Crystal; Symmetry; System; Functional; Remark; Result
Au (gold); -; (111) surface slab, about 12 Å thick, with platinum in place of the outermost gold; DFT-PBEsol; -; electron work function 5.95 eV
WMo2S6; -; two-dimensional structure; PET-OMat-S (machine-learned potential); -; formation enthalpy -0.88 eV atom⁻¹
Zn6S3SeTe2; Pmm2; neutral S vacancy (site 1 of 3), 24-atom cell; DFT-PBEsol; -; "mean outward displacement of first-shell atoms from the defect site 0.027 Å; largest host-atom relaxation distance 0.766 Å"
TaWS2Se2; P3m1; P substituting for S (P_S) (next to 3 W), 1 out of 8; r²SCAN+D3(BJ); -; average DOS within approximately ±0.4 eV of the Fermi level 0.411 states/eV per atom
HfZrSiGeO8; I-4; -; DFT-r2SCAN; -; atomic volume 10.1 Å³ per atom
Al3InGa2P3As3; Cm; -; DFT-r2SCAN; -; calculated band gap 1.76 eV
Si3N4 (silicon nitride); -; (0001) surface slab, about 7 Å thick, with phosphorus in place of the outermost nitrogen; DFT-PBEsol; -; electron affinity χ 4.30 eV
Co7Al9; Pm-3m; neutral Co monovacancy (V_Co) (site 2 of 3), 32-atom host supercell; optB86b-vdW; -; "average DOS within approximately ±0.4 eV of the Fermi level 0.542 states/eV per atom; spin polarisation in the vicinity of the Fermi level 4.18 %; net spin magnetisation per cell 1.325 Bohr magnetons; largest single-site spin moment (m_max) 0.220 Bohr magnetons"
Co9Cu5; P3m1; Fe substituting for Co (Fe_Co) (site 9 of 9), x_Fe = 11.1%; DFT-PBE; -; "average DOS within approximately ±0.4 eV of the Fermi level 0.843 states/eV per atom; spin polarisation in the vicinity of the Fermi level -51.51 %; net spin magnetisation per cell 14.92 Bohr magnetons; largest single-site spin moment (m_max) 2.291 Bohr magnetons"
SnGeSe2; Pmc2_1; two-dimensional structure, 3 layers thick; DFT-PBE; doubtful; ionization energy 4.87 eV
Nowotny–Juza lithium zinc nitride; -; (110) surface plane, thickness t = 10.3 Å; PBE+D3(BJ); -; ionization energy 3.72 eV
Cs4HfZrBr12; R-3m; -; DFT-PBEsol; doubtful; directional harmonic mean hole mass ⟨1/mh*⟩⁻¹ 1.225 m_0
Rb2K2SeS4; Cmm2; -; MACE-MPA-0 (machine-learned potential); -; "highest Γ-point phonon frequency of the simulation cell 294.6 cm-1; enthalpy of mixing ΔH_mix from the P-43m end members Rb4SeS4 and K4SeS4 2.957 meV/atom"
NbMoN2; P-6m2; neutral H interstitial, 36-atom cell; DFT-PBEsol; -; average DOS within approximately ±0.4 eV of the Fermi level 0.425 states/eV per atom
MoSiC2; P3m1; (11-20) surface, 4.6 Å film; DFT (LDA); doubtful: it includes the strain energy of another functional's geometry; surface formation energy 2.26 J m⁻²
PtPdGeSi; P2_1/m; -; SevenNet-0 (machine-learned potential); -; compression modulus 127 GPa